| Formula | Space group | Theory | Remark | Harmonic ΔG of formation at 200 °C [eV per atom] | Harmonic ΔG of formation at 300 °C [eV per atom] | Harmonic ΔG of formation at 400 °C [eV per atom] |
|---|---|---|---|---|---|---|
| Co2Al9 | P21/c | rev-vdW-DF2 | not checked against measurements | -0.317 | -0.313 | -0.310 |